Simulation summary

| Crystal | Symmetry | System | Method | Remark | Result |
|---|---|---|---|---|---|
| CuZnS$_2$ | P3m1 | (11$\bar{2}$0) facet, 7.5 Å film | r2SCAN | - | density of electronic states g(E) within roughly 0.2 eV on either side of the Fermi level 0.449 states/eV per atom |
| BaCuInH$_6$ | F$\bar{4}$3m | (110) facet, 8.1 Å film | PBEsol | - | density of electronic states g(E) within roughly 0.2 eV on either side of the Fermi level 0.189 states/eV per atom |
| CrFeCoSi | F$\bar{4}$3m | (110) facet, 6.0 Å film | PBE | doubtful | density of electronic states g(E) within roughly 0.2 eV on either side of the Fermi level 0.929 states/eV per atom; spin polarisation in the vicinity of the Fermi level 16.82 %; largest local spin magnetic moment μ$_{spin}$ 2.371 μB |
| CoFe | Cmmm | (010) facet, 12.0 Å film | RPBE | - | density of electronic states g(E) within roughly 0.2 eV on either side of the Fermi level 0.855 states/eV per atom; spin polarisation in the vicinity of the Fermi level -62.62 %; largest local spin magnetic moment μ$_{spin}$ 2.869 μB |